First-principles data

Calculations on the PtNiAl2 (100) surface (Pmn2_1, no. 31) (8.2-Å-thick slab) with GGA-PBEsol yield a near-Fermi-level density of states (DOS, window half-width ≈ 0.2 eV) of 0.422 states/eV per atom.
With rSCAN, we obtain for neutral V_{Nb} in RbNbSe3 (Pm, no. 6) (cell size N_atoms = 30) a calculated largest gap near E_F of 0.401 eV and a calculated highest occupied to lowest unoccupied eigenvalue gap of 0.026 eV.
Calculations on Zr_{Ti} in Ti2AlC MAX phase (1 out of 16) with GGA-PBE yield a near-Fermi-level density of states (DOS, window half-width ≈ 0.4 eV) of 0.392 states/eV per atom.
With r²SCAN, we obtain for neutral V_{N} (site 7 of 8) in Al3B5N8 (Cm, no. 8) (32-atom cell, chemical potentials of the pure elements) a defect formation energy of 6.68 eV.
With SevenNet-l3i5 (machine-learned potential), we obtain for neutral Te_{S} in Zn4SSeTe2 (Cm, no. 8) (32-atom cell, chemical potentials of the pure elements) a defect formation energy of 0.56 eV.
Calculations on the NaFeAs (100) surface (P4/nmm, no. 129) (5.8-Å-thick slab) with r²SCAN (remark: doubtful) yield a near-Fermi-level density of states (DOS, window half-width ≈ 0.2 eV) of 1.078 states/eV per atom.
With GGA-PBEsol, we obtain for the Y2AlSi2 (100) surface (Immm, no. 71) (10.2-Å-thick slab) a near-Fermi-level density of states (DOS, window half-width ≈ 0.2 eV) of 0.628 states/eV per atom.
Calculations on a sheet of WMoS3Se (Cm) (2 layers) with HSE06@PBE (remark: doubtful) yield a conduction band minimum below the vacuum level of 4.16 eV.
Calculations on Mg2SnZn9O12 (P31m) with MACE-MPA-0 (machine-learned potential) yield a Hill-averaged shear modulus G_H of 24.56 GPa, an E_VRH of 68.68 GPa, a maximum zone-centre phonon frequency ω_max of the modelled cell of 539.2 cm⁻¹, a ΔE_mix vs. P3m1 MgZn3O4 and P3m1 SnZn3O4 of 20.52 meV per atom, a Poisson's ratio (Hill) of 0.399 and a longitudinal wave velocity of the polycrystalline aggregate of 5.346 km s⁻¹.
With GGA-PBE, we obtain for the HgSbTe2 (11-20) surface (P-6m2, no. 187) (5.2-Å-thick slab) (remark: doubtful) a specific surface energy of 0.07 J/m^2.
Calculations on the Sn2CGe (11-20) surface (R3m, no. 160) (5.8-Å-thick slab) with DFT-LDA yield a calculated band-gap energy of 0.18 eV.
Calculations on ZnBi2O6 (Pmn21) with GGA-PBEsol yield a bulk modulus of 89 GPa.
Calculations on a two-dimensional structure of LiSbO2 (P4mm, no. 99) (thickness 1 layer) with rev-vdW-DF2 yield a calculated E_g (direct) of 2.726 eV.
With GGA-PBEsol, we obtain for Sn3SiGe2O12 (P2, no. 3) (remark: doubtful) a directional harmonic mean hole mass ⟨1/m_h*⟩⁻¹ of 3.572 m0.
Calculations on a neutral Mn vacancy in MnSe2 (Pa-3) (24-atom cell) with GGA-PBEsol yield a near-Fermi-level density of states (DOS, window half-width ≈ 0.4 eV) of 0.666 states/eV per atom, a spin polarisation of the electronic states near the Fermi level of -77.88 %, a net μ_spin per cell of 9.116 μB and a maximum atom-resolved spin moment of 1.414 μB.
Calculations on Al substituting for Zn in rutile ZnF2 (P42/mnm) (1 in 8) with MACE-MPA-0+D3(BJ) (machine-learned potential) yield a substitutional energy of -3.49 eV.
Calculations on a sheet of α-SnO (P4/nmm) (1 layer) with PBE+D3(BJ) yield a conduction band minimum below the vacuum level of 2.40 eV. As measured, SnO (P4/nmm) has an electron affinity of 3.8 eV (printed film about 4 nm thick, UPS).
Calculations on the (10-10) surface of Hf2CN (P-3m1) (5.5 Å film) with GGA-PBEsol yield a work function of 3.50 eV.
With GGA-PBE, we obtain for the Sc2V (11-20) surface (P-6m2, no. 187) (11.7-Å-thick slab) a work function of 3.04 eV.
Calculations on TaWS4 (Cm) with DFT-LDA yield a calculated band-gap energy of 0.00 eV.
Calculations on Cu3Zn (Pmmm, no. 47) with GGA-PBEsol yield a near-Fermi-level density of states (DOS, window half-width ≈ 0.2 eV) of 0.305 states/eV per atom.
Calculations on α-Fe with LDA (VWN) yield a near-Fermi-level density of states (DOS, window half-width ≈ 0.2 eV) of 1.008 states/eV per atom, a mean Fermi velocity ⟨v_F⟩ of 3.930 10⁵ m/s, a spin polarisation of the electronic states near the Fermi level of 44.66 % and a maximum atom-resolved spin moment of 2.168 μB. As measured, Fe (Im-3m) has an ordered moment of 2.18 μB (for Fe, spin moment, 3d plus 4s, neutron diffraction).
With PET-MAD-S 1.6 (machine-learned potential), we obtain for neutral Sn_{Se} in SnPt2Se6 (R-3, no. 148) (36-atom cell, chemical potentials of the pure elements) (remark: doubtful: it includes the strain energy of another functional's geometry) a defect formation energy of 0.63 eV.
Calculations on the HfZrNbN3 (010) surface (Imm2, no. 44) (6.8-Å-thick slab) with r²SCAN yield a work function of 2.20 eV.